DFT results

Within DFT (PBEsol), LaIrGa5 (P4/mmm) is found to have a second-order elastic constant C33 of 172.8 GPa, a second-order elastic constant C44 of 58.97 GPa, a Hill-averaged Poisson ratio of 0.251, a speed of sound (longitudinal, polycrystalline) of 4.518 km/s, a polycrystalline transverse sound velocity of 2.605 km/s and a Debye temperature from elastic constants of 322.5 K.
Within SevenNet-0 (machine-learned potential), IrV₅ (Cmmm) is found to have a G_H of 47.14 GPa, a modulus of elasticity (Hill average) of 132.9 GPa, a Hill-averaged Poisson ratio of 0.409, a speed of sound (longitudinal, polycrystalline) of 5.810 km/s, a polycrystalline transverse sound velocity of 2.276 km/s and a Debye temperature from elastic constants of 321.9 K.